Computed values

When VFeAu (space group P4/nmm, no. 129) is calculated with PBEsol (remark: the magnetic order is undecided), the maximum local magnetic moment is 1.49 μB, the saturation magnetization is 0.19 T and the absolute value of the spin polarization at E$_F$ is 47 %.